When the (111) surface of TlLa3O6 (Ia-3) is calculated with DFT (r2SCAN), the surface energy per unit area is 0.59 J/m^2.
We ran DFT (r2SCAN) on the (101) surface of Ir5Sn7 (I4mm) and found that its surface energy per unit area is 1.25 J/m^2.
We ran r²SCAN+rVV10 on the (001) facet of K$_{6}$Bi$_{2}$O (#12) and found that its surface energy per unit area is 0.40 J/m^2.
We ran r²SCAN+rVV10 on Cd2RuCl6 (101) (Pnnm, No. 58) and found that its surface energy per unit area is 0.44 J/m^2.
We ran DFT (r2SCAN) on the (20$\bar{2}$1) facet of LiCu$_{3}$AlSbO$_{6}$ (#188) (remark: may be polar) and found that its surface energy per unit area is 1.31 J/m^2.
We ran DFT (r2SCAN) on the (012) facet of MnFeSi (#62) and found that its surface energy per unit area is 2.08 J/m^2.
We ran r²SCAN+rVV10 on the (101) surface of CuMg2AlTe4 (I-4) and found that its surface energy per unit area is 0.62 J/m^2.
We ran r²SCAN+rVV10 on the (010) facet of CuInZrSe$_{2}$S (#63) (another cut) and found that its surface energy per unit area is 0.34 J/m^2.